Calculated properties

| formula | space group | method | remark | formation enthalpy [eV per atom] |
|---|---|---|---|---|
| Zr2WMoAl12 | #47 | AM05 | doubtful: it includes the strain energy of another functional's geometry | -0.34 |